Simulation summary

[rev-vdW-DF2//r2SCAN+rVV10] otherwise clean Ge(001)-2×1, strained by −1.5% in its plane, reaction H* + H* → H2(g) (recombinative desorption) at neighbouring atoms of two dimers in one row (Ge-H and Ge-H), 2.48 nm² cell (remark: r2SCAN+rVV10 missed its lab check on barriers): activation energy barrier (Ea) = 1.21 eV, Eb,rev referenced to the adsorbed products = 0.67 eV
[rev-vdW-DF2//r2SCAN+rVV10] Cl-passivated Si(001)-(2×1) with −1.5% biaxial in-plane strain, reaction C (second layer) + Si (top layer) → C (top layer) + Si (second layer) (direct exchange between the top two layers; the two bonded atoms swap places directly, with no adatom or vacancy to help), cell cross-section 2.29 nm² parallel to the surface (remark: not checked against measurements): activation energy barrier (Ea) = 3.23 eV, activation energy of the reverse reaction starting from an intermediate = 1.99 eV
[rev-vdW-DF2//r2SCAN+rVV10] OH-terminated amorphous InGaZnO₄ (6.9 OH nm⁻²), reaction O-H* + AlMe2(OiPr) → O-AlMe(OiPr)* + CH4 (first ligand exchange), calculated in a cell of 1.16 square nanometers (remark: r2SCAN+rVV10 missed its lab check on barriers; one patch of a glass that a learned potential made; the saddle covers only part of the step): Ea (from the adsorbed state) = 0.74 eV, relative energy of the TS (separated reactants = 0) = -1.92 eV, reverse activation barrier Ea,r with respect to the adsorbed products = 1.73 eV
[r2SCAN+rVV10] Si(100)-(2×1):H with one H on each dimer atom, etch step F2(g) → F (on a further Si) + F (on its neighbour Si), with the surface's Si-Si parted (the first reaction of F2 near the Si-Si dimer bond of (*Si)2(*SiH)SiH; doped with P; P in place of a subsurface Si, two bonds from the site), simulation cell with a 1.18 nm² cross-section parallel to the surface (remark: this method missed its lab check on barriers; another bond may react more easily; no saddle was found; the path was followed in a higher electronic state): activation barrier relative to the initial state = 0.00 eV